| crystal | space group | case | theory | remark | result |
|---|---|---|---|---|---|
| (110) MgF2 surface | - | reaction Mg* + F* + HCOOH(g) → Mg(HCOO)* + HF(g) at a top Mg atom (originally bonded to 5 F), 1.58 nm² cell | ωB97M-V//r2SCAN+rVV10 | not checked against measurements | ligand uptake energy (negative = exothermic) -0.42 eV |
| an isolated pair of neutral Ca and Sb atoms | - | lowest electronic state found, classical scattering by the repulsive part of the potential, Sb striking Ca at rest, by laboratory energy | scalar-relativistic r2SCAN | not checked against measurements | cross-section for nuclear stopping at an energy of 404 eV 724 eV Å²; cross-section for nuclear stopping at an energy of 1211 eV 1280 eV Å²; cross-section for nuclear stopping at an energy of 4038 eV 2160 eV Å²; cross-section for nuclear stopping at an energy of 12114 eV 3230 eV Å² |
| SiCl2(a) → SiCl(a) + Cl(a) on the Rh(111) surface with a preadsorbed silicon density of 15.9 atoms/nm² | - | 1.01 nm² cell | rev-vdW-DF2 | - | dTS(Cl-Si), breaking bond 2.43 Å; rigid-slab imaginary frequency at the first-order saddle point, given as a positive number 125 cm-1; q_ads(TS), net Bader charge -0.20 e; E_ZPE(TS) − E_ZPE(IS) -0.01 eV |
| Hf–N hydrolysis step in wet etching of surface-oxidized hafnium nitride by pure water (Hf(OH)3-NH2 cluster) | - | 3 further explicit waters, in pure water, hydrolysis | r2SCAN-D4/SMD//B3LYP-D4 | this method missed its lab check; the metal has fewer neighbors than in many solids, so may react far more easily than its film; the metal may hold too few waters; ωB97M-V's barriers on metals are below measured ones | free energy of activation ΔG_act (25 °C, max. rise from reactants or any prior minimum) 51.3 kJ mol⁻¹; log10 of the per-bond transition state theory rate in s⁻¹ at 25 °C in pure H2O 3.8 |
| low-density a-InGaZnO4 (ρ = 4.75 g/cm³) | - | In atom (bonded to 4 O; to 5 O without the defect; 2.49 Å from the defect) at an O vacancy (charge +2; the missing O was bonded to 2 In and 1 Ga; nearest metals In at 1.9 Å, In at 2.5 Å, Ga at 2.7 Å, Ga at 3.4 Å and In at 3.8 Å) | r²SCAN | such values missed their lab check, which had only other elements; a learned potential made the glass | ¹¹⁵In quadrupole coupling C_Q (eQV_zz/h) -202 MHz; asymmetry parameter η of the electric field gradient tensor 0.62 |
| Pd2Si | P-62m | H trapped at a vacancy of Si, the lowest of the inequivalent Si sites, H next to 3 Pd | r²SCAN | not checked against measurements | Eb of interstitial H to the vacancy (no ZPE, Eb > 0 for attraction) 0.77 eV; E_bind(H_i–vacancy) incl. ZPE (attraction positive) 0.76 eV |
| cubic TiN | Fm-3m, cubic | H interstitial defect, under 1 bar of H2, if no compound forms | r2SCAN+rVV10 on rescaled r2SCAN geometries | not checked against measurements | log₁₀ solubility of H (H/host atomic ratio) at 100 °C -36.8; log₁₀ solubility of H (H/host atomic ratio) at 400 °C -22.0; log₁₀ solubility of H (H/host atomic ratio) at 800 °C -15.1 |
| wurtzite GaN with B on 16.7% of the cation sites | - | (0001) film at -1% biaxial strain, one quasi-random Ga40B8N48 cell | r2SCAN+rVV10 | not checked against measurements | unit-cell edge length a 3.040 Å; unit-cell parameter c 5.065 Å |
| Ti(OEt)4 adsorbed on α-cristobalite SiO2(101) with 4.9 single silanols per nm² | - | coverage 0.61 per nm², intact | RPBE-D3//r2SCAN+rVV10 | the same calculation in r2SCAN+rVV10 missed its lab check; counts from the monomer, though the vapour can be largely dimers | energy of adsorption, negative when adsorption is favorable -1.19 eV |
| hydrogen-terminated Si0.5Ge0.5(100) (2×1 reconstruction, one hydrogen atom at each end of every dimer) | - | band of the antisymmetric Mo-O stretch of O bonded to Mo (one mode per cell) at the reacting site after the step Si-H* + MoO2Cl2 → Si-MoO2Cl* + HCl, 1.2 nm² cell | PBEsol | one random arrangement of the alloy; the product may have lower forms | mean internuclear distance r of the bonds taking part in the stretch 1.691 Å |
| antimony adatom on ruthenium (0001) | - | - | transition-state theory on PBEsol with r2SCAN+rVV10's prefactor | the same calculation in r2SCAN+rVV10 missed its lab check on barriers; only a scale, as the barrier is under 3 kT | hop frequency per pathway in the easiest direction at 400 °C 1.2e+11 s⁻¹ |
| clean m-HfO2(-111) | - | etch step Cl2(g) → Cl (on 1 Hf and 1 O) + Cl (on 1 Hf) (Cl2 breaking its Cl-Cl bond), 1.31 nm² cell | ωB97M-V//r2SCAN+rVV10 | not checked against measurements | initial-state adsorption energy E_ads (negative values indicate binding) -0.50 eV; energy of the product relative to the separated reactants -0.89 eV |
| the aqueous conversion of [Ba(NO3)(H2O)8]⁺ (distorted capped square antiprismatic, singlet, ligand bound by 1 O) to [Ba(NO3)(H2O)6]⁺ (dodecahedral, singlet, ligand bound by 2 O) | - | balanced by liquid water; ligand, in any protonation state: nitrate | ωB97M-V/SMD//B3LYP-D4 with no outer waters | not checked against measurements | standard Gibbs energy change at 25 °C -14.6 kJ mol⁻¹ |
| polar Pca2₁ ZrO2 containing Ca on 3.12% of cation sites together with compensating O-site vacancies on 1.56% of O sites | - | (111) film at +3% biaxial strain, one quasi-random Zr31CaO63 cell | r²SCAN | not checked against measurements; the polar phase is strongly distorted | orientationally averaged static dielectric constant, clamped cell 33.9; κ along the surface normal of the film (static, fixed strain) 34.7; one third of the trace of the optical dielectric tensor 4.93; clamped static relative permittivity along a (long axis) 22.7; static relative permittivity εr along the b axis at constant strain 35.1; εcc(0) at fixed strain, c being the polar axis 44.0 |
| bare Cu(111) | - | reaction HfCl4 → HfCl3* + Cl* at a full inhibitor layer of acetylacetone (enol) (bound by Hacac → C5H7O2* + ½ H2; 2.7 per nm²), less one molecule per cell,, 1.48 nm² cell, gas at 10 Pa | transition-state theory on r2SCAN+rVV10 | not checked against measurements; with estimated vibrations | log10 of the reverse rate constant in s⁻¹ at 250 °C 11.0 |
| free pair of neutral rubidium and cadmium atoms | - | lowest electronic state found | scalar-relativistic r2SCAN | - | ε_HOMO(R = 0.7 Å) -2.90 eV; ε_HOMO(R = 0.8 Å) -2.74 eV; ε_HOMO(R = 0.9 Å) -2.60 eV; ε_HOMO(R = 1 Å) -2.61 eV; ε_HOMO(R = 1.1 Å) -2.63 eV; ε_HOMO(R = 1.2 Å) -2.63 eV |
| polar orthorhombic (Pca21) HfO2 with Gd on 6.25% of the cation sites and compensating vacancies on 1.56% of the O sites | - | (001) film at -3% biaxial strain, one quasi-random Hf30Gd2O63 cell, single domain, axis 1 the long one and 3 along the polarization as counted from fluorite | LDA | not checked against measurements; functionals disagree widely | e33 -0.82 C m⁻² |
| solid Ga2(C10H22N2O2)(Me)4 (C10H22N2O2 has SMILES CC(C)(C)N([O-])CCN([O-])C(C)(C)C) | - | molecular crystal, space group C2/c, 2 formula units per primitive cell | r2SCAN-D4//rev-vdW-DF2 | the same calculation in rev-vdW-DF2 missed its lab check on differences between like compounds | static-lattice sublimation energy 107.1 kJ mol⁻¹; estimated sublimation enthalpy ΔH_sub at 298 K (static ΔE_sub − 2RT) 102.1 kJ mol⁻¹; D4 contribution to ΔE_sub (static) 72.1 kJ mol⁻¹ |
| gaseous Ti(C5Me5) | - | name: (pentamethylcyclopentadienyl)titanium | ωB97M-V without VV10//ωB97X-D3(BJ) | a ground state's spin is unsure | permanent electric dipole moment 2.19 D |
| am-Ga2O3 | - | O atom (neighbours Ga at 1.83 Å (which has 4 O), Ga at 1.92 Å (6 O), Ga at 1.97 Å (5 O); 2.5 Å from the defect) at interstitial H (charge -1; as H on metal; nearest metals Ga at 1.6 Å, Ga at 2.0 Å, Ga at 2.7 Å, Ga at 2.8 Å and Ga at 3.2 Å) | r2SCAN ΔSCF | not checked against measurements; a learned potential made the glass; usually not the lowest form at this charge; without the cell's charged background, about 0.2 eV higher per unit of positive charge | oxygen 1s core-level binding energy minus its mean value in the film without defects -0.10 eV |
| β-Si3N4 | - | Fe on the Si site, charge +1, spin 5/2, about Cs symmetry | HSE06 | a state with opposed spins is lower; not HSE06's ground state | total iron spin population 3.83 electrons; total nitrogen spin population 1.04 electrons; total silicon spin population 0.12 electrons |
| hexagonal Al3Y | P6_3/mmc, hexagonal | antisite Y on the Al sublattice | PBEsol + dilute-defect thermodynamics | not checked against measurements | low-temperature effective formation energy at exact stoichiometry 2.50 eV |
| aqueous [Ga(C2H4NO2)(H2O)4]²⁺ | - | octahedral, singlet, ligand bound by 1 amine N and 1 carboxyl O; ligand, in any protonation state: glycinate | B3LYP-D4/C-PCM with no outer waters | - | Ga–O(carboxyl) bond length 1.932 Å; Ga–N(amine) bond length 2.031 Å; shortest gallium–water bond length 2.013 Å; max. gallium–water bond length r(Ga–Ow) 2.051 Å |
| Cl_Ti point defect 4.2 Å beneath the Al-terminated (110) surface of γ-TiAl | - | indices of the four-atom cell | BEEF-vdW on rescaled rev-vdW-DF2 geometries | the same calculation in rev-vdW-DF2 missed its lab check on pure metals | formation energy of substitutional Cl on the Ti site relative to HCl(g) − 1/2 H2(g) and Ti(s) 2.45 eV |
| interstitial oxygen in amorphous indium gallium zinc oxide (In:Ga:Zn = 1:3:2) | - | at a site where it rests at charge 0 as a peroxide ion, with O bonded to Ga at 1.88 Å, Zn at 2.08 Å, and O bonded to Ga at 1.84 Å | HSE06 | a learned potential made the glass; not checked against measurements, and a related check on crystals missed; the RPA puts such levels lower in energy; one site in one model | transition level ε(0/2−) measured down from the CBM 1.31 eV |
| single Cu atom on freestanding h-BN monolayer with a 21.8° tilt grain boundary of pentagon-heptagon (5-7) pairs containing N-N bonds | - | where it lands from above, in a periodic sheet of 96 atoms | HSE06+rVV10 on r2SCAN+rVV10 geometries | the cell has a second, opposite boundary | E_HOMO − E_vac (atom side) -4.13 eV; lowest unoccupied eigenvalue aligned to the electrostatic vacuum potential on the atom's side -2.28 eV |
| reaction AlH(Me-amd)* → Al(Me-amd)* + H* on Al/Co-terminated CoAl(110) | - | Me-amd: N,N'-dimethylacetamidinate | harmonic transition-state theory on r2SCAN+rVV10//rev-vdW-DF2 | the same calculation in rev-vdW-DF2 missed its lab check on barriers; the slab's lower magnetic state isn't used | log10 of the reverse rate coefficient in s⁻¹ per surface site at 300 °C, for unit coverages of the reacting species 12.5 |
| gaseous SiEtCl2 | - | name: dichloro(ethyl)silicon | binary-encounter-Bethe (BEB) theory on Hartree-Fock orbitals with an ωB97M-V threshold | not checked against measurements | total EI cross section (10 eV) 0.251 Å²; total EI cross section (12 eV) 0.510 Å²; total EI cross section (15 eV) 1.78 Å²; total EI cross section (20 eV) 5.20 Å²; total EI cross section (30 eV) 9.97 Å²; total EI cross section (50 eV) 13.8 Å² |
| wurtzite GaN doped with 16.7% La on the cation sites | - | (0001) film at 0% biaxial strain, one quasi-random Ga40La8N48 cell, single domain | r2SCAN+rVV10 | - | frozen-ion piezoelectric stress coefficient e33 -0.98 C m⁻²; relaxed-ion minus clamped-ion piezoelectric constant e33 1.89 C m⁻²; clamped-ion elastic modulus C33 371 GPa |
| ytterbium-doped ZrO2, monoclinic P21/c polymorph, 18.8% cation-site substitution, 4.69% of O sites vacant as compensation | - | stress-free, one quasi-random Zr26Yb6O61 cell | LDA | the monoclinic phase is strongly distorted | orientationally averaged static dielectric constant, clamped cell 19.4; lowest eigenvalue of the clamped static dielectric tensor 17.6; intermediate principal static dielectric constant at constant strain 19.4; highest principal static relative permittivity at constant strain 21.1 |
| O-covered Ir(111) (0.25 ML, fcc sites, 2×2) | - | surface Ir atom (bonded to O and 9 Ir, and to Co of the adsorbate; 1.1 Å below the adsorbate-free surface's top heavy atom) beside reacted CoCp(CO)2 (split into C6H5CoO (on Ir) and CO (on Ir)), coverage 0.98 per nm² | RPBE ΔSCF on r2SCAN+rVV10 geometries | its lab check passed, but had no case like this; other products may be lower | Ir 4f7/2 binding energy (referenced to the Fermi level, calibrated to one measured line) 60.84 eV; ΔEB(Ir 4f7/2) relative to the substrate line 0.03 eV |
| the reaction SiH2OH* → SiH2* + OH* on Mo(111) | - | - | optB88-vdW//rev-vdW-DF2 | the same calculation in rev-vdW-DF2 missed its lab check | ETS − EIS, with the adsorbed reactant as initial state 0.58 eV |